With HSE06, we obtain for NbO$_{12}$Yb$_6$ [R-3] (on the lattice of Y6NbO12) a calculated VBM–CBM gap of 0.0 eV.
With HSE06, we obtain for Al$_3$InP$_4$ [P3m1] a calculated VBM–CBM gap of 2.2 eV.